DFT results

According to GGA-PBEsol, orthorhombic Cu2BaGeSe4 (I222, orthorhombic) (+0.75% biaxial strain in the (001) plane) has an elastic strain energy of 0.629 meV per atom and an avg. in-plane stress (+ = tension) of 0.539 GPa.
At the rev-vdW-DF2 level, hexagonal Mg3BN3 (-0.75% biaxial strain in the (0001) plane) shows an elastic strain energy of 0.949 meV per atom and an avg. in-plane stress (+ = tension) of -1.647 GPa.
According to PET-MAD-S 1.6 (machine-learned potential), tetragonal copper indium gallium telluride (Cu2InGaTe4) (I-42m, tetragonal) (+1.5% biaxial strain in the (001) plane, other dimensions held) has an elastic strain energy of 4.213 meV per atom and an avg. in-plane stress (+ = tension) of 1.512 GPa.
At the r2SCAN+rVV10 level, tetragonal potassium gold carbide (KAuC2) (P4_2/mmc, tetragonal) (-2.4% biaxial strain in the (001) plane) shows an elastic strain energy of 22.38 meV per atom and an avg. in-plane stress (+ = tension) of -6.644 GPa.
According to PET-OMat-S (machine-learned potential), rhombohedral KCsBrI (R3m, rhombohedral) (+2% uniaxial strain along [0001], other dimensions held) has an elastic strain energy of 0.937 meV per atom and a uniaxial stress (tension positive) of 0.304 GPa.
According to PET-MAD-S 1.6 (machine-learned potential), orthorhombic VPd2 intermetallic (Immm, orthorhombic) (-2.4% uniaxial strain along [001]) has an elastic strain energy of 4.675 meV per atom and a uniaxial stress (tension positive) of -4.765 GPa.
At the GGA-PBEsol level, tetragonal magnesium cadmium zinc oxide (Mg2CdZnO4) (P4mm, tetragonal) (-4.5% biaxial strain in the (001) plane, other dimensions held) shows an elastic strain energy of 58.76 meV per atom and an avg. in-plane stress (+ = tension) of -21.39 GPa.
At the DFT-LDA level, cubic lead aluminum tantalum oxide (Pb2AlTaO6) (Fm-3m, cubic) (-3% biaxial strain in the (001) plane, other dimensions held) shows an elastic strain energy of 34.79 meV per atom and an avg. in-plane stress (+ = tension) of -17.02 GPa.
According to SCAN+rVV10, orthorhombic ordered BeTe0.75Se0.25 (Amm2, orthorhombic) (+2% biaxial strain in the (010) plane) has an elastic strain energy of 5.500 meV per atom and an avg. in-plane stress (+ = tension) of 1.960 GPa.
At the r2SCAN meta-GGA level, Pb4CdSTe4 (R-3m) (-1.6% biaxial strain in the (0001) plane) shows an elastic strain energy of 3.568 meV per atom and an avg. in-plane stress (+ = tension) of -1.144 GPa.
According to vdW-DF2, monoclinic InAlGa2As3Sb (Cm, monoclinic) (-1% biaxial strain in the (100) plane) has an elastic strain energy of 1.932 meV per atom and an avg. in-plane stress (+ = tension) of -1.036 GPa.
At the EAM (force field) level, tetrataenite (FeNi) (-3% uniaxial strain along [100]) shows an elastic strain energy of 8.306 meV per atom and a uniaxial stress (tension positive) of -9.220 GPa.
At the PET-OMAD-S (machine-learned potential) level, alpha-Li2O (+3% uniaxial strain along [001]) shows an elastic strain energy of 4.443 meV per atom and a uniaxial stress (tension positive) of 5.887 GPa.
At the GGA-PBEsol level, Mg2Cd2STe3 (Cm) (-3.6% biaxial strain in the (001) plane, other dimensions held) shows an elastic strain energy of 25.41 meV per atom and an avg. in-plane stress (+ = tension) of -3.928 GPa.
According to GGA-PBEsol, MgSe (P42/mnm) (+1.12% shear strain between [001] and [110]) has an elastic strain energy of 0.133 meV per atom and a tangential stress of 0.139 GPa.
At the PET-OMAD-S+D3(BJ) (machine-learned potential) level, GePTe3 (R-3) (+3% biaxial strain in the (0001) plane, other dimensions held) shows an elastic strain energy of 14.06 meV per atom and an avg. in-plane stress (+ = tension) of 2.897 GPa.
According to MACE-MPA-0 (machine-learned potential), rhombohedral Cd3Mg2S4Se (R3m, rhombohedral) (-1.5% biaxial strain in the (10-10) plane) has an elastic strain energy of 2.542 meV per atom and an avg. in-plane stress (+ = tension) of -1.046 GPa.
According to vdW-DF3-opt2, pseudobrookite-type TiAl2O5 (+2% uniaxial strain along [001], other dimensions held) has an elastic strain energy of 3.458 meV per atom and a uniaxial stress (tension positive) of 5.324 GPa.
According to vdW-DF-cx, cubic zirconium ruthenium silicide (ZrRu2Si) (Fm-3m, cubic) (-1% uniaxial strain along [001]) has an elastic strain energy of 1.628 meV per atom and a uniaxial stress (tension positive) of -3.542 GPa.
According to GGA-PBEsol, monoclinic magnesium zinc cadmium selenide (Mg2ZnCdSe4) (Cm, monoclinic) (+2% biaxial strain in the (010) plane) has an elastic strain energy of 5.451 meV per atom and an avg. in-plane stress (+ = tension) of 1.703 GPa.
At the OFR2 level, MgHg3S4 (P3m1) (+4.5% shear strain between [1-100] and [0001]) shows an elastic strain energy of 1.983 meV per atom and a tangential stress of 0.568 GPa.
According to r2SCAN meta-GGA, rhombohedral AlGa3P2As2 (R3m, rhombohedral) (+3% biaxial strain in the (11-20) plane) has an elastic strain energy of 20.54 meV per atom and an avg. in-plane stress (+ = tension) of 4.894 GPa.
At the GGA-PBEsol level, Cu3Sn (P63/mmc) (+0.75% shear strain between [1-100] and [11-20]) shows an elastic strain energy of 0.033 meV per atom and a tangential stress of 0.130 GPa.
At the rev-vdW-DF2 level, rhombohedral Sb2Se2Te (R-3m, rhombohedral) (-3% uniaxial strain along [0001], other dimensions held) shows an elastic strain energy of 4.121 meV per atom and a uniaxial stress (tension positive) of -1.574 GPa.